Crystal & Symmetry & Method & Remark & Result \\
\hline
GdVO4 & I41/amd & r2SCAN & - & mean surface energy of the equilibrium morphology 0.76 J/m²; Wulff area fraction of the main facet family 66 %; flatness of the crystal's equilibrium form 1; degree of elongation of the equilibrium particle shape 1.76; equilibrium morphology sphericity 0.84; 5 nm particle formation energy -3.158 eV atom⁻¹ \\
tetragonal Zn₃₂SiTe₃₁ & P-4m2 & r2SCAN & the magnetic order is undecided & net spin moment 0.00 μB/atom \\